formula, space group, system, method, remark, result
InGaAl2N4, I-4, "neutral Ga vacancy, 40-atom cell", DFT (PBE), -, net spin magnetization integrated over the cell 3 μ_B; largest on-site spin moment 0.217 μ_B
NbO8TaY2, P2, "O-site N (N_O) (site 3 of 4), x_N = 12.5%", DFT (PBE), -, net spin magnetization integrated over the cell 1 μ_B; largest on-site spin moment 0.493 μ_B
Ca2NI, R-3m, "neutral I vacancy, 28-atom cell", DFT (PBE), -, net spin magnetization integrated over the cell 1 μ_B; largest on-site spin moment 0.019 μ_B
Cd2MgZnS3Te, Pm, "neutral Cd vacancy (next to 3 S and 1 Te), 32-atom cell", PBEsol+D3(BJ), "doubtful: the moment doesn't fit the electron count, so bands are partly filled on this k-mesh", net spin magnetization integrated over the cell 0.968 μ_B; largest on-site spin moment 0.500 μ_B
S2Te2VW, P3m1, "Te-site Br (Br_Te) (next to 3 V), substitution level 1/8", DFT-LDA, -, net spin magnetization integrated over the cell 0.755 μ_B; largest on-site spin moment 0.173 μ_B
ordered Ge1.5Si1.5N4, Pm, "neutral Ge vacancy (V_Ge) (site 2 of 3), 28-atom supercell", r2SCAN meta-GGA, -, net spin magnetization integrated over the cell 4 μ_B
S3SnZn, R3c, "neutral Zn on the Sn site (Zn_Sn), 30-atom supercell", DFT (PBE), "doubtful: the moment doesn't fit the electron count, so bands are partly filled on this k-mesh", net spin magnetization integrated over the cell 1.76 μ_B; largest on-site spin moment 0.138 μ_B
delafossite CuLaO2, R-3m, "O-site P (P_O), substitution level 1/16", r2SCAN meta-GGA, -, net spin magnetization integrated over the cell 1 μ_B; largest on-site spin moment 0.211 μ_B
CaAuAs, P63/mmc, "neutral As vacancy, 24-atom cell", DFT (PBEsol), "doubtful: the moment doesn't fit the electron count, so bands are partly filled on this k-mesh", net spin magnetization integrated over the cell 0.555 μ_B; largest on-site spin moment 0.021 μ_B
tetragonal BTO, -, "neutral O vacancy (V_O) (next to 1 Ti), 30-atom supercell", r2SCAN meta-GGA, doubtful, net spin magnetization integrated over the cell 1.958 μ_B
Ge2Si3Sn, P3m1, "neutral H in an interstitial position (H_i), 24-atom supercell", DFT (PBEsol), doubtful, net spin magnetization integrated over the cell 0.196 μ_B; largest on-site spin moment 0.012 μ_B
Sc2Se2Te, -, "neutral Te vacancy (V_Te) in a sheet, 35-atom supercell", DFT (PBEsol), "doubtful: the moment doesn't fit the electron count, so bands are partly filled on this k-mesh", net spin magnetization integrated over the cell 1.232 μ_B; largest on-site spin moment 0.142 μ_B